Formula & System & Functional & Remark & Result \\
\hline
H-terminated Si$_{0.5}$Ge$_{0.5}$(001)-(2×1), pseudomorphically strained to Si (−2.0%) & reaction PH3(g) + H* → PH2* + H2(g) (exchange with a surface group; the two bonds swap partners) at a surface Si atom, 2.36 nm² surface cell & ωB97M-V//r²SCAN+rVV10 with a CCSD(T) cluster correction & not checked against measurements; one random arrangement of the alloy & adsorption energy before reaction (negative if bound) -0.29 eV; reaction energy (from the separated reactants to the separated products) -0.24 eV; reaction energy (from the separated reactants to the adsorbed products, before desorption) -0.29 eV; desorption energy of the gaseous product 0.04 eV \\
α-cristobalite SiO2(101) with 4.9 single silanols per nm² & reaction O-AlMe2* + NH2 → O-AlMe(CH2)* + NH3 (hydrogen abstraction by a radical; following O-H* + AlMe3 → O-AlMe2* + CH4; the grafted Al is bonded to one O and one OH of the surface), 1.63 nm² cell & RPBE//r²SCAN+rVV10 & not checked against measurements; no other adsorption site was searched & adsorption energy before reaction (negative if bound) -0.18 eV \\
H-terminated Si(001)-(2×1) except at the reaction site & reaction SnH4(g) → SnH3* + H* (dissociative adsorption) at neighbouring atoms of two dimers in one row (bare Si and bare Si), 2.36 nm² surface cell & HSE06-D3(BJ)//r²SCAN+rVV10 & not checked against measurements & adsorption energy before reaction (negative if bound) -0.62 eV; reaction energy (from the separated reactants to the product) -2.95 eV \\
Ge(100)-(2×1):H with one H per dimer atom & etch step (*Ge)2(*GeH)GeH + HF(g) → (*Ge)2(*GeH)GeF + H2(g) (HF replacing H), 1.28 nm² surface cell & HSE06-D3(BJ)//r²SCAN+rVV10 with a ωB97M-V cluster correction & not checked against measurements & adsorption energy before reaction (negative if bound) -0.18 eV; reaction energy (from the separated reactants to the separated products) -0.28 eV; reaction energy (from the separated reactants to the adsorbed products, before desorption) -0.36 eV; desorption energy of the gaseous product 0.07 eV \\